First-principles data

Task: estimate the RPBE result for a single Co adatom on Cu(111) under 3% of biaxial tension (remark: not checked against measurements).
Answer: E<sub>d</sub> (hopping, easiest direction) 0.046 eV

Q: What does RPBE give for a single H adatom on Mo(110) (remark: the same calculation in r2SCAN+rVV10 missed its lab check on barriers)?
A: The E<sub>d</sub> (hopping, easiest direction) is 0.073 eV and the adatom migration barrier for hopping in the second most favourable direction is 0.191 eV.